DFT results

| Formula | Space group | Case | Functional | Result |
|---|---|---|---|---|
| Ir4PdNi | Amm2 | - | r2SCAN | mean density of states in a window of roughly ±0.2 eV centred on EF 1.393 states/eV per atom |
| Y2Sc2O | No. 123 | under 8 GPa | PBEsol | mean density of states in a window of roughly ±0.2 eV centred on EF 0.976 states/eV per atom |
| FeNi5 | P4/mmm | +3% biaxial strain in the (001) plane | PBEsol | mean density of states in a window of roughly ±0.2 eV centred on EF 1.308 states/eV per atom; spin polarisation near the Fermi level -73.03 %; highest spin magnetic moment among all atomic sites 2.645 Bohr magnetons; ΔE vs. the undeformed cell 15.18 meV/atom; mean in-plane stress σ∥ (positive = tensile) 7.192 GPa |
| CoCrF6 | No. 148 | - | MGGAC | mean density of states in a window of roughly ±0.2 eV centred on EF 0.644 states/eV per atom; spin polarisation near the Fermi level -100 %; highest spin magnetic moment among all atomic sites 3.209 Bohr magnetons |
| Cd3In2Al | No. 65 | (001) plane strained biaxially by -3.6%, remaining dimensions unchanged | r2SCAN | mean density of states in a window of roughly ±0.2 eV centred on EF 0.341 states/eV per atom; mean in-plane stress σ∥ (positive = tensile) -4.760 GPa |
| Mo5Ni4 | No. 139 | ε_[110] = +2%, uniaxial | rMS-RPBEl | mean density of states in a window of roughly ±0.2 eV centred on EF 0.942 states/eV per atom |
| ScCuPb | No. 186 | - | HSE12 | mean density of states in a window of roughly ±0.2 eV centred on EF 0.121 states/eV per atom |
| NiCo2Sn2 | No. 51 | - | PBEsol | mean density of states in a window of roughly ±0.2 eV centred on EF 0.748 states/eV per atom; spin polarisation near the Fermi level -9.53 %; highest spin magnetic moment among all atomic sites 0.398 Bohr magnetons |